DFT results

Within r²SCAN, Sr$_{2}$BrCl$_{3}$ in Pn$\bar{3}$m is found to have a volume of 29.9 Å³ per atom.
Within r²SCAN, La$_{5}$Re$_{3}$N$_{11}$ in P4/mmm is found to have a volume of 13.7 Å³ per atom.